Simulation summary

TaCuAl [Imma] by DFT-r2SCAN → shear modulus (Hill average) 119.9 GPa, Young's modulus (Hill average) 295.6 GPa, Poisson's ratio (Hill average) 0.232, longitudinal speed of sound in a polycrystal 5.725 km/s, transverse speed of sound in a polycrystal 3.380 km/s, elastic Debye temperature 459.2 K
ZrGeO4 [P21/c] by rigid-ion Morse (force field) → shear modulus (Hill average) 135.3 GPa, Young's modulus (Hill average) 346.8 GPa, Poisson's ratio (Hill average) 0.281, longitudinal speed of sound in a polycrystal 8.816 km/s, transverse speed of sound in a polycrystal 4.861 km/s, elastic Debye temperature 724.9 K
Pb2LaTaO6 [R-3] by MACE-MPA-0 (machine-learned potential) → shear modulus (Hill average) 33.88 GPa, Young's modulus (Hill average) 91.15 GPa, elastic constant C11 136.2 GPa, elastic constant C12 84.68 GPa, elastic constant C13 67.58 GPa, elastic constant C33 171.8 GPa
Ba2VInAl2S8 [P-42m] by DFT-PBEsol → shear modulus (Hill average) 15.83 GPa, Young's modulus (Hill average) 41.04 GPa, elastic constant C11 56.55 GPa, elastic constant C12 17.15 GPa, elastic constant C13 17.68 GPa, elastic constant C33 91.09 GPa
Ca6In2O [Fm-3m] by SevenNet-l3i5 (machine-learned potential) → shear modulus (Hill average) 17.52 GPa, Young's modulus (Hill average) 44.03 GPa, elastic constant C11 45.00 GPa, elastic constant C12 22.76 GPa, elastic constant C44 23.76 GPa, Poisson's ratio (Hill average) 0.257
SnCd3Se4 [P2/c] by PET-OMat-S (machine-learned potential) → shear modulus (Hill average) 24.57 GPa, Young's modulus (Hill average) 64.12 GPa, highest zone-centre vibration of the computed cell 140.2 cm⁻¹, energy relative to the I4/mmm order -2.763 meV/atom, Poisson's ratio (Hill average) 0.305, longitudinal speed of sound in a polycrystal 3.677 km/s
V4Re3 [R-3m] by MACE-MPA-0 (machine-learned potential) → shear modulus (Hill average) 131.0 GPa, Young's modulus (Hill average) 347.5 GPa, elastic constant C11 496.2 GPa, elastic constant C12 242.8 GPa, elastic constant C13 257.9 GPa, elastic constant C33 493.6 GPa
Nb6W5Ni [Immm] by SevenNet-0 (machine-learned potential) → shear modulus (Hill average) 35.98 GPa, Young's modulus (Hill average) 102.8 GPa, Poisson's ratio (Hill average) 0.429, longitudinal speed of sound in a polycrystal 4.766 km/s, transverse speed of sound in a polycrystal 1.685 km/s, elastic Debye temperature 222.7 K